DFT results

Within DFT (r2SCAN), CsLi3Cd2Se4 in I-4m2 is found to have a density ρ of 4.47 g/cm³, an energy above the convex hull of competing phases of 16 meV atom⁻¹ and a cohesive energy of 2.96 eV per atom.
Within DFT (r2SCAN), Pa2NiP2 in P63/mmc is found to have a density ρ of 10.29 g/cm³, an energy above the convex hull of competing phases of 9 meV atom⁻¹, a cohesive energy of 6.11 eV per atom and a Fermi-level density of states of 0.48 per eV per atom.
Within r²SCAN+D4, Bi4Ge5Te11 in Cm is found to have a density ρ of 6.83 g/cm³.
Mg2GeO3(TeO3) in R-3 was studied in r²SCAN+rVV10, where its density ρ equals 4.74 g/cm³, its energy above the convex hull of competing phases equals 47 meV atom⁻¹ and its cohesive energy equals 4.87 eV per atom.